First-principles data

compound & space group & theory & remark & mixing energy relative to LuH$_{2}$ and TiH$_{2}$ in the Fm-3m structure [meV per atom] \\
\hline
cubic H$_{8}$Lu$_{3}$Ti & Pm-3m & DFT-PBE & doubtful & 17.87 \\